Computed values

At the DFT (r2SCAN) level, Al₂In₅P₄As₃ (space group R3m, #160) shows an electron band mass of 0.07 m₀.
According to DFT (PBEsol), β-NaS ((11-20)-plane biaxial strain: -3%) has an electron band mass of 0.60 m₀.
At the revPBE level, TaNbV2O10 (space group Pm) shows an electron band mass of 2.15 m₀.
At the DFT-LDA level, Hf₂CaBaO₆ (space group P4mm, #99) (ordered P4mm structure with 67% unlike-atom pairs) shows an electron band mass of 0.53 m₀.
At the rev-vdW-DF2 level, Al₂B₂N₃P (space group Pmm2, #25) shows an electron band mass of 0.36 m₀.
According to DFT (PBE), Sn₂AlAgK₄ (space group C2/m, #12) (remark: doubtful: the gap is so narrow that the bands may be inverted) has an electron band mass of 0.32 m₀.
According to DFT-LDA, GaIn₃Sc₄N₈ (space group Pm, #6) (remark: doubtful) has an electron band mass of 0.31 m₀.
According to TASK, SiC (space group P3m1, #156) has an electron band mass of 0.34 m₀. Measurements on SiC (6H, P63mc) find an electron mass of 0.69 m_e.
According to DFT (PBE), Mg4GeSiO8 (space group P3m1) has an electron band mass of 0.41 m₀.
At the GFN1-xTB (tight binding) level, ordered Ge₀.₅Si₂.₅N₄ (space group I-4, #82) shows an electron band mass of 0.93 m₀.
At the vdW-DF-cx level, AgLi₄Br₅ (space group I4/mmm, #139) shows an electron band mass of 0.36 m₀.
According to DFT (PBEsol), Ge₂N₂O (space group Cmc2₁, #36) (-1.5% [001] uniaxial strain, lateral dimensions fixed) has an electron band mass of 0.32 m₀.
At the DFT-LDA level, Ge₂Bi₂Te₅ (space group R3m, #160) ((0001)-plane biaxial strain: +0.75%) (remark: doubtful: the gap is so narrow that the bands may be inverted) shows an electron band mass of 0.17 m₀.
According to DFT (PBE), LuLa₃O₆ (space group Pm, #6) ([001], [010] shear strain component = +3.6%) (remark: doubtful) has an electron band mass of 2.67 m₀.
At the DFT (PBE) level, BaSrZr2O6 (space group Cmcm) shows an electron band mass of 0.60 m₀.
At the PW91 level, NiMgO₂ (space group R-3m, #166) ((0001)-plane biaxial strain: +1.2%) shows an electron band mass of 1.87 m₀.